Simulation summary

Within HSE, Al on Ti's site next to F on O's site in anatase TiO2 (space group I41/amd) (charge +1, spin 1/2, about C1 symmetry, nucleus: Ti with 6 O at 1.84 to 2.07 Å, 2.07 Å from the atom with the most spin) (remark: a lower, rearranged state exists) is found to have a principal ⁴⁷Ti hyperfine value (smallest in size) of 2.90 MHz, a principal ⁴⁷Ti hyperfine value (middle in size) of 3.46 MHz, a principal ⁴⁷Ti hyperfine value (largest in size) of 3.61 MHz and a core-polarization part of the isotropic ⁴⁷Ti hyperfine coupling of -1.20 MHz.
Within HSE, Ti on Hf's site next to interstitial H in HfO2 (space group Pca21) (charge -2, spin 1/2, about C1 symmetry, nucleus: Ti with 7 O at 2.08 to 2.47 Å, part of the defect and with the most spin) (remark: transition-metal guests' couplings missed their lab check; much of the isotropic part may be the PAW potential's error; the electron may be partly the host's own; the orbital term is left out, and may be large) is found to have a principal ⁴⁷Ti hyperfine value (smallest in size) of 17.3 MHz, a principal ⁴⁷Ti hyperfine value (middle in size) of 41.2 MHz, a principal ⁴⁷Ti hyperfine value (largest in size) of 79.5 MHz and a core-polarization part of the isotropic ⁴⁷Ti hyperfine coupling of 62.6 MHz.
Within HSE, Re on Ti's site in tetragonal SrTiO3 (space group I4/mcm) (charge +2, spin 1/2, about C1 symmetry, nucleus: Ti with 6 O at 1.89 to 2.01 Å, 3.95 Å from the atom with the most spin) (remark: hardly checked against measurements for such a metal; some of the distortion may be the host's own) is found to have a principal ⁴⁷Ti hyperfine value (smallest in size) of 0.96 MHz, a principal ⁴⁷Ti hyperfine value (middle in size) of 1.02 MHz, a principal ⁴⁷Ti hyperfine value (largest in size) of 1.53 MHz and a core-polarization part of the isotropic ⁴⁷Ti hyperfine coupling of 0.56 MHz.
Within HSE, the Mg-Ti pair (Mg<sub>Si</sub>–Ti<sub>Si</sub>) in 4H-silicon carbide (4H polytype, charge 0, spin 1, on the quasi-cubic site of Si and the quasi-cubic site of Si, about C1 symmetry, nucleus: Ti with 4 C at 1.91 to 2.03 Å, part of the defect, 4.98 Å from the atom with the most spin) (remark: transition-metal guests' couplings missed their lab check; the ground state is unsure; much of the isotropic part may be the PAW potential's error; the orbital term is left out, and may be large) is found to have a principal ⁴⁷Ti hyperfine value (smallest in size) of 0.18 MHz, a principal ⁴⁷Ti hyperfine value (middle in size) of 0.50 MHz, a principal ⁴⁷Ti hyperfine value (largest in size) of 1.01 MHz and a core-polarization part of the isotropic ⁴⁷Ti hyperfine coupling of 0.89 MHz.